DFT results

r2SCAN+rVV10 gives an unsupported 6-cation-layer HfO2 (110) slab cleaved from the tetragonal P42/nmc phase (indices referred to a 3.6 × 3.6 × 5.2 Å cell, 2 O adsorbed as peroxide per 26 Å² surface cell on each side) (remark: not checked against measurements) a surface stress f along the 5.04 Å cell axis (f > 0 for tension) of 8.24 N/m, a surface stress ⊥ 5.04 Å cell edge (+ tensile, − compressive) of 8.94 N/m and an absolute value of the shear surface stress τxy with x parallel to the 5.04 Å lattice vector of 0.01 N/m.